Simulation summary

Crystal  Symmetry  Theory  Unscreened intraband plasma energy [eV]  Smallest principal value of unscreened ħω_p [eV]  ħω of the lowest plasmon [eV]  Photon-energy span of the clear window above the plasmon [eV]  αs (opaque sample) [%]  T_lum (film thickness 10 nm) [%]
LiRuO4  Cmcm, orthorhombic  DFT-r2SCAN  1.12  0.88  0.73  1.99  81  85